Calculated properties

| crystal | system | theory | remark | transition level above valence band of amorphous ZrO2 (0/-2) [eV] |
|---|---|---|---|---|
| interstitial oxygen near the interface between amorphous ZrO$_2$ and the underlying amorphous Al$_2$O$_3$ | 1.2 Å into the amorphous Al2O3 from interface 2, bonded to 1 Al + 1 O + 1 Zr at charge 0, bonded to 2 Al + 1 Zr at charge -2 | HISS | one site in one model; the defect moves or rebonds away from this site; not converged with the cell's size; its depth differs with its charge; the same calculation in HSE06 missed its lab check | 2.68 |